DFT results

Mo (Im-3m), Ag_Mo at the 1/2⟨111⟩ edge dislocation, Burgers vector 1/2⟨111⟩, line along ⟨112⟩, glide plane (110), one defect per 7.7 Å of line | PBEsol | distance from Ag to its nearest atom (at the core): 2.72 Å | Löwdin charge of Ag (at the core): 0.50 e | distance of its best site from the core's centre: 1.8 Å | excess Voronoi volume of its best site in the clean core: 15.5 %